First-principles data

| Crystal | Case | Method | Effective coordination number of chromium | Average first-shell bond length of Cr [Å] | Effective coordination number of hafnium | Average first-shell bond length of Hf [Å] | Effective coordination number of zirconium | Average first-shell bond length of Zr [Å] |
|---|---|---|---|---|---|---|---|---|
| antipolar orthorhombic (Pbca) Hf0.5Zr0.5O2 with Cr on 6.25% of the cation sites and compensating vacancies on 1.56% of the O sites | stress-free, one quasi-random Hf15Zr15Cr2O63 cell | r2SCAN+rVV10 | 5.8 | 2.026 | 6.8 | 2.131 | 6.6 | 2.138 |